RPBE predicts that a regular Al-O bond near the interface of Al2O3 on In0.5Ga0.5As(110) (1.8 Å into the amorphous Al2O3 from interface 1, the upper (110) face of In0.5Ga0.5As against Al2O3, total charge 0, reaction: Al-O + H2 → Al-H + H-O) (remark: one path at one site in one model; may include a change elsewhere in the stack; no saddle lies above both ends; not checked against measurements) has a transition-state energy, ETS, with the bare neutral site and H2 in the gas phase as the energy zero of 1.62 eV.
r²SCAN+rVV10 predicts that an O vacancy near the interface of amorphous HfO2 on amorphous SiO2 (model 2) (1.0 Å into the amorphous HfO2 from interface 1, total charge 0, reaction: the O vacancy + H2 → 2 H on its cations) (remark: one path at one site in one model; the H2 is bound to the site; not checked against measurements) has a transition-state energy, ETS, with the bare neutral site and H2 in the gas phase as the energy zero of 0.43 eV and a ΔEFS vs. neutral site + H2(g) of -0.88 eV.